the gas-phase ligand exchange GeH3CH3 + Al(CH3)3 → GeH2(CH3)2 + AlH(CH3)2; PBE0-D3(BJ)//ωB97X-D3(BJ) (remark: not checked against measurements); reaction enthalpy at 298 K: 14.6 kJ/mol
the gas-phase protolysis SnHCl + H2 → SnH2 + HCl; ωB97M-V//ωB97X-D3(BJ); reaction enthalpy at 298 K: 121.2 kJ/mol; Gibbs energy of reaction at 100 °C and 1 bar: 116.7 kJ/mol; Gibbs energy of reaction at 200 °C and 1 bar: 115.8 kJ/mol; Gibbs energy of reaction at 300 °C and 1 bar: 115.0 kJ/mol; Gibbs energy of reaction at 400 °C and 1 bar: 114.3 kJ/mol